First-principles data

amorphous In-Ga-Zn oxide (In:Ga:Zn = 1:3:6), Zn atom (bonded to 4 O; 3.79 Å from the defect) at interstitial H (charge -1; as a hydroxyl; nearest metals Zn at 2.6 Å, Zn at 2.7 Å, Zn at 2.9 Å, Ga at 3.0 Å and In at 3.2 Å)
functional: LAK on r²SCAN geometries
remark: such values missed their lab check; a learned potential made the glass; it may ionize in a larger cell; metals trap two of the electrons, and in HSE06 such forms are almost never as stable as charge +1; the sign means little, as η is near 1
quadrupole coupling C_Q of ⁶⁷Zn: -11.8 MHz

amorphous oxide of In and Zn in the atomic ratio 1:5, Zn atom (bonded to 5 O; 3.43 Å from the defect) at interstitial H (charge -1; as a hydroxyl; nearest metals Zn at 2.4 Å, Zn at 2.6 Å, Zn at 2.7 Å, Zn at 2.9 Å and Zn at 3.0 Å)
functional: r2SCAN meta-GGA
remark: such values missed their lab check; a learned potential made the glass; it may ionize in a larger cell; metals trap two of the electrons, and in HSE06 such forms are almost never as stable as charge +1
quadrupole coupling C_Q of ⁶⁷Zn: 10.8 MHz
field-gradient asymmetry η: 0.85

amorphous oxide of Ga and Zn in the atomic ratio 1:5, Zn atom (bonded to 5 O; 3.20 Å from the defect) at interstitial H (charge -1; as H on metal; nearest metals Zn at 1.6 Å, Zn at 1.8 Å, Zn at 3.0 Å, Zn at 3.0 Å and Zn at 3.2 Å)
functional: r2SCAN meta-GGA
remark: such values missed their lab check; a learned potential made the glass; usually not the lowest form at this charge
quadrupole coupling C_Q of ⁶⁷Zn: -10.0 MHz
field-gradient asymmetry η: 0.61

amorphous oxide of In and Zn in the atomic ratio 1:2, Zn atom (bonded to 5 O; 3.60 Å from the defect) at interstitial H (charge -1; as H on metal; nearest metals Zn at 1.6 Å, In at 2.2 Å, Zn at 2.4 Å, Zn at 3.1 Å and In at 3.3 Å)
functional: r2SCAN meta-GGA
remark: such values missed their lab check; a learned potential made the glass; usually not the lowest form at this charge
quadrupole coupling C_Q of ⁶⁷Zn: 12.5 MHz
field-gradient asymmetry η: 0.72

amorphous oxide of In and Zn in the atomic ratio 1:3, Zn atom (bonded to 4 O at 1.90 to 2.07 Å), pristine structure from quench run 6
functional: HSE06 on r²SCAN geometries
remark: such values missed their lab check; a learned potential made the glass
quadrupole coupling C_Q of ⁶⁷Zn: -26.6 MHz

amorphous phase of In-Ga-Zn-O with 5:1:6 cation stoichiometry, Zn atom (bonded to 3 O at 1.86 to 1.93 Å), pristine structure from quench run 5
functional: HSE06 on r²SCAN geometries
remark: such values missed their lab check; a learned potential made the glass
quadrupole coupling C_Q of ⁶⁷Zn: 50.4 MHz

amorphous phase of In-Ga-Zn-O with 3:2:1 cation stoichiometry, Zn atom (bonded to 4 O; 3.46 Å from the defect) at an O vacancy holding one H (charge +1; as H on metal; the missing O was bonded to 2 In and 1 Ga; nearest metals In at 1.9 Å, In at 2.1 Å, Ga at 2.7 Å, Ga at 3.1 Å and Ga at 3.4 Å)
functional: r2SCAN meta-GGA
remark: such values missed their lab check; a learned potential made the glass
quadrupole coupling C_Q of ⁶⁷Zn: 22.8 MHz
field-gradient asymmetry η: 0.30

amorphous Ga-Zn oxide (Ga:Zn = 2:1), Zn atom (bonded to 4 O; 3.13 Å from the defect) at interstitial H (charge -1; as H on metal; nearest metals Zn at 1.6 Å, Zn at 1.7 Å, Zn at 2.8 Å, Ga at 3.0 Å and Zn at 3.1 Å)
functional: r2SCAN meta-GGA
remark: such values missed their lab check; a learned potential made the glass; usually not the lowest form at this charge
quadrupole coupling C_Q of ⁶⁷Zn: 22.5 MHz
field-gradient asymmetry η: 0.20

amorphous oxide of Ga and Zn in the atomic ratio 1:2, Zn atom (neighbours O at 1.90, 1.96 and 2.00 Å; H at 1.67 Å; nearest metal Zn at 3.01 Å; 1.67 Å from the defect) at interstitial H (charge -1; as H on metal; nearest metals Zn at 1.7 Å, Zn at 1.8 Å, Zn at 2.7 Å, Zn at 3.0 Å and Zn at 3.3 Å)
functional: HSE06 on r²SCAN geometries
remark: such values missed their lab check; a learned potential made the glass; usually not the lowest form at this charge; includes a lasting rearrangement of the glass
quadrupole coupling C_Q of ⁶⁷Zn: -11.0 MHz
field-gradient asymmetry η: 0.82

low-density amorphous InGaZnO4 (5.53 g/cm³), Zn atom (bonded to 4 O; to 5 O without the defect; 3.73 Å from the defect) at an O vacancy with one H 2.5 Å away (charge -1; as H on metal; the missing O was bonded to 4 In; the metals nearest to the vacant site are In at 1.9 Å, In at 2.0 Å, In at 2.5 Å, In at 2.7 Å and Ga at 3.6 Å)
functional: r2SCAN meta-GGA
remark: such values missed their lab check; a learned potential made the glass; metals trap two of the electrons, and in HSE06 such forms are almost never as stable as charge +1; includes a lasting rearrangement of the glass
quadrupole coupling C_Q of ⁶⁷Zn: 12.8 MHz
field-gradient asymmetry η: 0.71

amorphous phase of In-Ga-Zn-O with 2:1:2 cation stoichiometry, Zn atom (bonded to 3 O; to 4 O without the defect; 1.66 Å from the defect) at an O vacancy with one H 2.1 Å away (charge -1; as H on metal; the missing O was bonded to 3 In and 1 Zn; the metals nearest to the vacant site are Zn at 1.7 Å, In at 1.7 Å, In at 2.1 Å, In at 2.6 Å and Zn at 3.6 Å)
functional: r2SCAN meta-GGA
remark: such values missed their lab check; a learned potential made the glass; it may ionize in a larger cell; metals trap two of the electrons, and in HSE06 such forms are almost never as stable as charge +1
quadrupole coupling C_Q of ⁶⁷Zn: 16.4 MHz
field-gradient asymmetry η: 0.37

amorphous phase of In-Ga-Zn-O with 1:1:2 cation stoichiometry, Zn atom (bonded to 4 O at 1.96 to 2.07 Å), pristine structure from quench run 8
functional: HSE06 on r²SCAN geometries
remark: such values missed their lab check; a learned potential made the glass
quadrupole coupling C_Q of ⁶⁷Zn: 11.6 MHz

amorphous oxide of In and Zn in the atomic ratio 2:1, Zn atom (bonded to 4 O; 2.35 Å from the defect) at an O vacancy (charge 0; the missing O was bonded to 1 In and 3 Zn; nearest metals Zn at 1.9 Å, In at 2.2 Å, Zn at 2.3 Å, Zn at 2.3 Å and In at 3.3 Å)
functional: HSE06 on r²SCAN geometries
remark: such values missed their lab check; a learned potential made the glass; includes a lasting rearrangement of the glass
quadrupole coupling C_Q of ⁶⁷Zn: 23.7 MHz

amorphous In-Ga-Zn oxide (In:Ga:Zn = 5:1:3), Zn atom (bonded to 5 O; 3.13 Å from the defect) at an O vacancy holding one H (charge -1; as H on metal; the missing O was bonded to 1 In, 1 Ga and 1 Zn; nearest metals Zn at 1.5 Å, In at 2.1 Å, Ga at 2.5 Å, Zn at 3.3 Å and Zn at 3.4 Å)
functional: HSE06 on r²SCAN geometries
remark: such values missed their lab check; a learned potential made the glass; it may ionize in a larger cell; metals trap two of the electrons, and in HSE06 such forms are almost never as stable as charge +1
quadrupole coupling C_Q of ⁶⁷Zn: 20.1 MHz

amorphous phase of In-Ga-Zn-O with 4:1:1 cation stoichiometry, Zn atom (bonded to 5 O; 3.18 Å from the defect) at interstitial H (charge -1; as H on metal; nearest metals Zn at 1.7 Å, In at 1.9 Å, In at 3.1 Å, Zn at 3.2 Å and In at 3.2 Å)
functional: r2SCAN meta-GGA
remark: such values missed their lab check; a learned potential made the glass; usually not the lowest form at this charge
quadrupole coupling C_Q of ⁶⁷Zn: 11.4 MHz
field-gradient asymmetry η: 0.37

amorphous oxide of Ga and Zn in the atomic ratio 1:1, Zn atom (bonded to 3 O and 1 H; to 4 O without the defect; 1.75 Å from the defect) at interstitial H (charge -1; as H on metal; nearest metals Ga at 1.6 Å, Zn at 1.7 Å, Zn at 2.7 Å, Ga at 2.7 Å and Ga at 3.2 Å)
functional: LAK on r²SCAN geometries
remark: such values missed their lab check; a learned potential made the glass; usually not the lowest form at this charge; includes a lasting rearrangement of the glass
quadrupole coupling C_Q of ⁶⁷Zn: 33.2 MHz